Simulation summary

At the PBE+U level, LiEuErSe3 in C2/m shows a lattice constant a of 17.62 Å, a lattice constant b of 4.105 Å, a lattice constant c of 8.638 Å and a β of the conventional cell of 104.2 °. At the rigid-ion Morse (force field) level, ZrSnO4 in Cmmm shows a shear modulus (Hill average) of 115.8 GPa and a Young's modulus (Hill average) of 298.8 GPa. According to SevenNet-0 (machine-learned potential), Sn3SiO8 in R-3 has a bulk modulus of 216 GPa. At the MACE-MPA-0+D3(BJ) (machine-learned potential) level, Si3P4 in P63/m shows a volume of 20.5 Å³ per atom. According to GGA-PBE, ordered W0.5Mo0.5O3 in Fm-3m (uniaxial [111] strain of +1%) has a volume of 14.0 Å³ per atom. According to GGA-PBEsol, Ga2AlP3 in P3m1 has a hole mass (harmonic mean over directions) of 0.242 m_e. At the PBE+D3 level, ordered Ge0.5Si0.5O2 in Cmmm (uniaxial [100] strain of -0.8%) shows a mean electron effective mass of 0.32 electron masses. According to GGA-PBEsol, TiSiC2 in P63mc (biaxially strained by -3% in the (0001) plane) has a volume of 11.2 Å³ per atom.